NaRb2AsO4 in P2_1/m, monoclinic; HSE; computed band gap: 5.5 eV
Rh$_4$Zn$_3$Ge in P4/mmm, No. 123; r²SCAN; reflectance (450 nm): 50 %; reflectance (550 nm): 52 %; reflectance (633 nm): 49 %; reflectance (650 nm): 49 %
AuTi2N in Cmcm, orthorhombic; r²SCAN; permittivity at 633 nm (ε1): 1.1; permittivity at 633 nm (ε2): 21
MnInO$_3$ in P6$_3$/mmc, No. 194; GW (G0W0 from r2SCAN); computed band gap: 1.4 eV
Y$_6$Ru$_5$Pt in Immm, No. 71; r²SCAN; resistivity times mean free path along worst axis: 13.4 ×10⁻¹⁶ Ω m²
Ti4VSe8 in C2/m; r²SCAN; states at the Fermi level per eV per atom of its element (Ti 3d): 1.10; states at the Fermi level per eV per atom of its element (V 3d): 0.40; states at the Fermi level per eV per atom of its element (Se 4p): 0.089
CoPd2Te6 in P-31m; r2SCAN+rVV10; colour CIELAB (L*): 83; colour CIELAB (a*): 1; colour CIELAB (b*): 0.00; colour CIELAB (C*): 1
SrPdAg$_3$ in P2$_1$/m, No. 11; r²SCAN; mean interband ε2 from 800 to 2500 nm: 37
Y$_6$InAs$_2$Se$_3$ in C2/m, No. 12; r2SCAN+rVV10; unscreened plasma energy of free electrons: 3.14 eV; least unscreened plasma energy over polarisations: 2.98 eV; lowest plasmon: 15.96 eV; sunlight absorbed by an opaque piece: 60 %; daylight through a 10 nm film: 52 %; width of hyperbolic range: 0.00 eV
TlAgSnS$_3$ in Pnma, No. 62; r²SCAN; volume: 24 Å³ per atom
Y3Co2Ge4 in C2/m; r²SCAN; mean Bader charge (Y): 1.72 e; mean Bader charge (Co): -0.70 e; mean Bader charge (Ge): -0.94 e
Y$_6$MnAs$_2$ in P-62m, No. 189; r2SCAN+rVV10; states at the Fermi level: 0.31 per eV per atom
SrCaNi$_2$P$_2$ in P-3m1, No. 164; r²SCAN; interband ε2 (0.5 eV): 0.85; interband ε2 (0.75 eV): 23; interband ε2 (1 eV): 21; interband ε2 (1.25 eV): 13; interband ε2 (1.5 eV): 7.0; interband ε2 (2 eV): 5.3
Mg$_4$NiAu$_2$ in R-3m, No. 166; r²SCAN; interband ε2 (0.5 eV): 56; interband ε2 (0.75 eV): 36; interband ε2 (1 eV): 43; interband ε2 (1.25 eV): 46; interband ε2 (1.5 eV): 26; interband ε2 (2 eV): 14
C$_7$H$_8$N$_2$O$_4$S in P-1, No. 2; r2SCAN+rVV10 shifted to the HSE06 gap; onset of direct absorption at 1 per μm: 3.19 eV; computed onset above band gap: 0.06 eV; onset of direct absorption at 10 per μm: 3.19 eV; direct absorption at 589 nm: 0.00 per μm; efficiency of an ideal solar cell 0.5 μm thick by direct absorption: 2.5 %
Ti$_5$Pt$_4$Ga in P4/mmm, No. 123; r²SCAN; resistivity times mean free path along worst axis: 22.1 ×10⁻¹⁶ Ω m²
MgMnPt6 in P4/mmm; r²SCAN; log moment slope with log volume: 0.46; hydrostatic bulk modulus: 215 GPa
ScCu4ZnGa2 in R-3m; r²SCAN; interband ε2 (0.5 eV): 68; interband ε2 (0.75 eV): 28; interband ε2 (1 eV): 20; interband ε2 (1.25 eV): 17; interband ε2 (1.5 eV): 20; interband ε2 (2 eV): 11
CaAu$_2$Al in Pnma, No. 62; r²SCAN; resistivity times mean free path along worst axis: 33.7 ×10⁻¹⁶ Ω m²
Hg$_5$At$_2$ in C2/m, No. 12; r2SCAN shifted to the HSE06 gap + SOC; refractive index at long wavelengths: 4.14; electronic permittivity: 17.1; refractive index at 589 nm: 3.73; birefringence at long wavelengths: 1.061; birefringence at 589 nm: 0.252; onset of direct absorption at 1 per μm: 0.70 eV
Ba$_2$MnNbO$_6$ in Pnma, No. 62; r2SCAN+U; electron mass (along b): 0.36 m_e; electron mass (along a): 6.2 m_e; electron mass (along c): 6.7 m_e
Sr$_2$Ir$_2$Ga in C2/c, No. 15; r²SCAN; permittivity at 633 nm (ε1): 4.7; permittivity at 633 nm (ε2): 15
LiRuF$_4$ in P2$_1$/c, No. 14; r²SCAN; site moments (Ru): 0.63 μB
Ca$_2$TiPt$_4$Ga$_3$ in P-4m2, No. 115; r²SCAN; nearest neighbours (Pt–Ga): 2.50 Å; nearest neighbours (Ti–Pt): 2.58 Å; nearest neighbours (Ca–Ga): 3.15 Å
TlCoSbCl$_6$ in P312, No. 149; r2SCAN+U+rVV10 shifted to the HSE06 gap; refractive index at long wavelengths: 1.98; electronic permittivity: 3.92; refractive index at 589 nm: 2.05; birefringence at long wavelengths: 0.030; birefringence at 589 nm: 0.034; Abbe number: 17
Zr5MnAs3 in P63/mcm; r²SCAN; site moments (Mn): 2.77 μB; site moments (As): 0.05 μB
CsNF$_6$ in R-3m, No. 166; r²SCAN; hole mass (in the ab plane): 13 m_e; hole mass (along c): 6.2 m_e
Sr$_2$CaYTe$_4$ in P2/m, No. 10; r2SCAN+rVV10; formation energy: -1.9 eV per atom
K$_4$Mg$_3$F$_{10}$ in I4/mmm, No. 139; r²SCAN; electrons per atom (filled shells, K 3p): 6.0; band centre from the valence band top (filled shells, K 3p): -9.38 eV; electrons per atom (filled shells, F 2p): 5.8; band centre from the valence band top (filled shells, F 2p): -1.11 eV
AuBiAs$_2$ in C2/m, No. 12; r²SCAN; mean Bader charge (Au): -0.43 e; mean Bader charge (Bi): 0.55 e; mean Bader charge (As): -0.06 e
RbTlAl$_2$Br$_8$ in R-3, No. 148; r2SCAN shifted to the HSE06 gap + SOC; onset of direct absorption at 1 per μm: 4.82 eV; computed onset above band gap: 0.14 eV; onset of direct absorption at 10 per μm: 4.84 eV; direct absorption at 589 nm: 0.00 per μm; efficiency of an ideal solar cell 0.5 μm thick by direct absorption: 0.0 %
Sc$_5$HfGa$_6$ in Immm, No. 71; r²SCAN; unscreened plasma energy of free electrons: 3.64 eV; least unscreened plasma energy over polarisations: 3.46 eV; lowest plasmon: 14.63 eV; plasmonic quality −ε1/ε2 at 633 nm: 0.09; sunlight absorbed by an opaque piece: 41 %; daylight through a 10 nm film: 19 %